DFT results

[hybrid DFT (HSE06)] Li2La2O2TeSe in P4mm, #99: calculated least direct gap = 3.06 eV, calculated band gap with spin-orbit coupling = 2.79 eV, calculated least direct gap with spin-orbit coupling = 2.79 eV